GaSb(110) surface without adsorbates, reaction Al(CH3)3(g) → Al(CH3)2* + CH3* (dissociative adsorption; Al(CH3)2 goes to the Sb atom and CH3 to the Ga atom) at two bonded surface atoms (bare Ga and bare Sb), 1.58 nm² supercell by r2SCAN+rVV10 → Al-Sb distance at the transition state (a bond that the reaction forms) 2.64 Å, C-Ga distance at the transition state (a bond that the reaction forms) 2.02 Å, Al-C distance at the transition state (a bond that the reaction breaks) 2.76 Å, lower bound on the transition state's imaginary frequency 49 cm-1